With r²SCAN, we obtain for HfZr5In2 (Pbam) an absorption of a small sphere in water (400 to 700 nm) of 15 μm²/μm³ and an absorption of a small sphere in water (700 to 1350 nm) of 4.4 μm²/μm³.
With r²SCAN, we obtain for orthorhombic Zn₆CuPt₅ (Cmmm, no. 65) an electrons per atom (filled shells, Pt 5d) of 9.3, a band centre from the Fermi level (filled shells, Pt 5d) of -3.54 eV, an electrons per atom (filled shells, Cu 3d) of 9.8, a band centre from the Fermi level (filled shells, Cu 3d) of -3.23 eV, an electrons per atom (filled shells, Zn 3d) of 10 and a band centre from the Fermi level (filled shells, Zn 3d) of -7.57 eV.
Calculations on orthorhombic NiTiB₃ (Cmcm, no. 63) with r²SCAN yield a states at the Fermi level of 0.32 per eV per atom.
With r²SCAN+U, we obtain for tetragonal Mn₃Fr₄F₁₀ (I4/mmm, no. 139) a Neel temperature of 37 K, a mean field temperature of 64 K, a Curie Weiss temperature of -69 K, a magnon bandwidth of 6.6 meV and a fastest magnon speed of 2.8 km/s.